Simulation summary

r²SCAN predicts that orthorhombic Ga₃La₂Ge₄ (space group Cmce) has an absorption cross section per particle volume (C_abs/V) for a small sphere immersed in water, 400 to 700 nm of 9.9 μm²/μm³ and an absorption cross section per particle volume (C_abs/V) for a small sphere immersed in water, 700 to 1350 nm of 2.8 μm²/μm³.

r²SCAN gives tetragonal InPdY₂ (space group P4/mmm) an absorption cross section per particle volume (C_abs/V) for a small sphere immersed in water, 400 to 700 nm of 20 μm²/μm³ and an absorption cross section per particle volume (C_abs/V) for a small sphere immersed in water, 700 to 1350 nm of 9.6 μm²/μm³.

r²SCAN predicts that tetragonal Al₄PtAcSi₂ (space group P4/mmm) has an absorption cross section per particle volume (C_abs/V) for a small sphere immersed in water, 400 to 700 nm of 11 μm²/μm³ and an absorption cross section per particle volume (C_abs/V) for a small sphere immersed in water, 700 to 1350 nm of 4.7 μm²/μm³.

r²SCAN predicts that orthorhombic V₅Si (space group Cmmm) has an absorption cross section per particle volume (C_abs/V) for a small sphere immersed in water, 400 to 700 nm of 9.6 μm²/μm³ and an absorption cross section per particle volume (C_abs/V) for a small sphere immersed in water, 700 to 1350 nm of 4.7 μm²/μm³.

r²SCAN predicts that ZnAu₃ [R1] has an absorption cross section per particle volume (C_abs/V) for a small sphere immersed in water, 400 to 700 nm of 22 μm²/μm³ and an absorption cross section per particle volume (C_abs/V) for a small sphere immersed in water, 700 to 1350 nm of 1.6 μm²/μm³.

r²SCAN predicts that tetragonal PdRh₄Mg₅ (space group P4/mmm) has an absorption cross section per particle volume (C_abs/V) for a small sphere immersed in water, 400 to 700 nm of 25 μm²/μm³ and an absorption cross section per particle volume (C_abs/V) for a small sphere immersed in water, 700 to 1350 nm of 5.8 μm²/μm³.

r²SCAN gives tetragonal CoNb₂B₂ (space group P4/mbm) an absorption cross section per particle volume (C_abs/V) for a small sphere immersed in water, 400 to 700 nm of 11 μm²/μm³ and an absorption cross section per particle volume (C_abs/V) for a small sphere immersed in water, 700 to 1350 nm of 4.3 μm²/μm³.

r²SCAN predicts that tetragonal Ga₆NiSr (space group P4/mmm) has an absorption cross section per particle volume (C_abs/V) for a small sphere immersed in water, 400 to 700 nm of 12 μm²/μm³ and an absorption cross section per particle volume (C_abs/V) for a small sphere immersed in water, 700 to 1350 nm of 6.0 μm²/μm³.

r²SCAN predicts that cubic Ru₇Hf₄Si₆ (space group Im3̄m) has an absorption cross section per particle volume (C_abs/V) for a small sphere immersed in water, 400 to 700 nm of 7.9 μm²/μm³ and an absorption cross section per particle volume (C_abs/V) for a small sphere immersed in water, 700 to 1350 nm of 3.5 μm²/μm³.

r²SCAN predicts that cubic Pd₃BaS₄ (space group Pm3̄n) has an absorption cross section per particle volume (C_abs/V) for a small sphere immersed in water, 400 to 700 nm of 18 μm²/μm³ and an absorption cross section per particle volume (C_abs/V) for a small sphere immersed in water, 700 to 1350 nm of 5.3 μm²/μm³.

r²SCAN predicts that tetragonal Zn₃AuSc₄ (space group P4/mmm) has an absorption cross section per particle volume (C_abs/V) for a small sphere immersed in water, 400 to 700 nm of 19 μm²/μm³ and an absorption cross section per particle volume (C_abs/V) for a small sphere immersed in water, 700 to 1350 nm of 8.0 μm²/μm³.

r²SCAN predicts that SrFeSn3 (space group I4mm) has an absorption cross section per particle volume (C_abs/V) for a small sphere immersed in water, 400 to 700 nm of 15 μm²/μm³ and an absorption cross section per particle volume (C_abs/V) for a small sphere immersed in water, 700 to 1350 nm of 5.7 μm²/μm³.